DFT results

a-SiCN:H (39 at.% H, Si36N22C28H54), reaction Si-C + HBr → Si-Br + H-C of one molecule with one Si-C bond, at one 1.87 Å bond picked for a low product, with the attacked Si bonded to 1 H, 1 N and 2 C, and the leaving C to 4 Si at angles of 104°, 108° and 129° to the bond by r2SCAN on r2SCAN+rVV10 geometries (remark: barely checked against measurements; the glass is a bond-switching model; probably about 0.2 eV too low, to judge by coupled cluster on molecules; the highest of 2 saddles) -> transition-state energy (relative to the free gas and the empty glass) 1.23 eV, activation barrier (from the molecule's lowest state beside the bond) 1.41 eV
amorphous HfO2 with 6.7 OH/nm², reaction O-H* + SnCl4 → O-SnCl3* + HCl, cell footprint 1.19 nm², gas pressure set to 10 Pa by transition-state theory on rev-vdW-DF2//r2SCAN+rVV10 (remark: this method missed its lab check on sticking probabilities; a lower path may exist; one patch of a glass that a learned potential made; the saddle may be that of another motion) -> log10 of the net rate per site in s⁻¹, ignoring competing reactions (150 °C) -1.5, log10 of the net rate per site in s⁻¹, ignoring competing reactions (250 °C) 1.4, log10 of the net rate per site in s⁻¹, ignoring competing reactions (350 °C) 2.6, log10 of the net rate per site in s⁻¹, ignoring competing reactions (450 °C) 2.4
β-Si3N4 [P63/m], B on Si's site next to Ge on Si's site, charge -1 by r2SCAN -> Bader charge of N (one atom 0.9 Å from the defect's centre) -2.02 e, Bader charge of N (one atom 1.9 Å from the defect's centre) -2.27 e, Bader charge of N (mean over 2 atoms 2.5 Å from the defect's centre) -2.11 e, Bader charge of Si (one atom 2.6 Å from the defect's centre) 3.10 e, Bader charge of N (mean over 2 atoms 2.7 Å from the defect's centre) -2.28 e, Bader charge of N (one atom 3.1 Å from the defect's centre) -2.13 e
Hf-doped wurtzite GaN with Hf on 12.5% of cation sites and charge-compensating vacancies on 4.17% of cation sites, stress-free, Ga40Hf6N48 SQS supercell, one configuration by HSE06 on r2SCAN+rVV10 geometries (remark: this method missed its lab check) -> computed band gap (counting any defect levels) 2.82 eV